With PBE+D3(BJ), we obtain for ZrPtS4 (space group #10) (-3% uniaxial deformation along [010]) a calculated min. direct gap of 0.750 eV.
Calculations on Cr2SbTe (space group #187) ((0001) plane strained biaxially by +1.2%) with r²SCAN yield an ε⊥ (normal to the (0001) plane) of -0.993 %.
Calculations on 1T-PtSe2 (space group P-3m1) (+1.2% uniaxial strain along [1-100]) with PBE+D3(BJ) yield a softest optical mode frequency at q = 0 (negative if unstable) of 155.7 cm^-1.
With PBE0@PBE, we obtain for cubic K2SnCl6 (+2% [111] uniaxial strain, lateral dimensions fixed) a calculated min. direct gap of 4.566 eV.